compound  case  method  remark  Fermi level above the amorphous Al₂O₃ VBM at which charge states +2 and 0 have equal formation energy [eV]
an O vacancy near the interface of amorphous Al2O3 on amorphous SiO2  0.5 Å into the amorphous SiO2 from interface 1, at a site bonded to 1 Al + 1 Si  TASK  one site in one model; the same calculation in HSE06 missed its lab check  1.30